| Compound | System | Method | Remark | Energy change on adsorption of the intact molecule (negative if bound) [eV] |
|---|---|---|---|---|
| amorphous SiO2 surface bearing 4.1 OH groups per nm² | tricarbonyl(1,3-cyclohexadiene)ruthenium adsorbed on a full inhibitor layer of butylphosphonic acid (bound by BuPO3H2 + OH* → PC4H10O3* + H2O; 3.4 per nm²), 1.45 nm² cell | rev-vdW-DF2//r2SCAN+rVV10 | not checked against measurements; one patch of a glass that a learned potential made; the slab has a lower form | -0.68 |